| crystal | symmetry | method | result |
|---|---|---|---|
| Y2Rh4Cu2B | I4/mmm, No. 139 | r²SCAN | electric field gradient Vzz at Y -1.35 ×10²¹ V/m²; asymmetry parameter of the electric field gradient at Y 0.00; electric field gradient Vzz at Rh -6.03 ×10²¹ V/m²; asymmetry parameter of the electric field gradient at Rh 0.99; electric field gradient Vzz at Cu -1.10 ×10²¹ V/m²; asymmetry parameter of the electric field gradient at Cu 0.00 |
| MgPd4Au3 | I4/mmm, No. 139 | r²SCAN | electric field gradient Vzz at Mg -0.17 ×10²¹ V/m²; asymmetry parameter of the electric field gradient at Mg 0.00; magnitude of the Mg quadrupole coupling constant 0.834 MHz; highest-frequency Mg NQR line 0.250 MHz; electric field gradient Vzz at Pd -2.41 ×10²¹ V/m²; asymmetry parameter of the electric field gradient at Pd 0.25 |
| MnCoAl5 | P4/mmm | r²SCAN | electric field gradient Vzz at Mn -0.93 ×10²¹ V/m²; asymmetry parameter of the electric field gradient at Mn 0.00; magnitude of the Mn quadrupole coupling constant 7.42 MHz; highest-frequency Mn NQR line 2.23 MHz; electric field gradient Vzz at Co 3.23 ×10²¹ V/m²; asymmetry parameter of the electric field gradient at Co 0.00 |
| Ba8Ag2Ge | Cm, No. 8 | r²SCAN | electric field gradient Vzz at Ag -7.18 ×10²¹ V/m²; asymmetry parameter of the electric field gradient at Ag 0.63; electric field gradient Vzz at Ge 2.77 ×10²¹ V/m²; asymmetry parameter of the electric field gradient at Ge 0.41; magnitude of the Ge quadrupole coupling constant 13.1 MHz; highest-frequency Ge NQR line 2.16 MHz |
| Sr2InF7 | P21/c, No. 14 | r²SCAN | electric field gradient Vzz at In -3.80 ×10²¹ V/m²; asymmetry parameter of the electric field gradient at In 0.32; magnitude of the In quadrupole coupling constant 71.0 MHz; highest-frequency In NQR line 11.7 MHz |
| KLaMnWO6 | P21, No. 4 | r2SCAN+U | electric field gradient Vzz at K -1.02 ×10²¹ V/m²; asymmetry parameter of the electric field gradient at K 0.32; magnitude of the K quadrupole coupling constant 1.49 MHz; highest-frequency K NQR line 0.757 MHz; electric field gradient Vzz at La -10.5 ×10²¹ V/m²; asymmetry parameter of the electric field gradient at La 0.05 |
| dugganite-type Pb3Mn3(TeO6)(PO4)2 | - | r2SCAN+U | electric field gradient Vzz at P -1.94 ×10²¹ V/m²; asymmetry parameter of the electric field gradient at P 0.00; electric field gradient Vzz at Te 0.93 ×10²¹ V/m²; asymmetry parameter of the electric field gradient at Te 0.09 |
| lanthanum sulfide chloride | P21/c, No. 14 | r2SCAN+rVV10 | electric field gradient Vzz at La 4.57 ×10²¹ V/m²; asymmetry parameter of the electric field gradient at La 0.37; magnitude of the La quadrupole coupling constant 22.8 MHz; highest-frequency La NQR line 4.81 MHz; electric field gradient Vzz at S 0.59 ×10²¹ V/m²; asymmetry parameter of the electric field gradient at S 0.27 |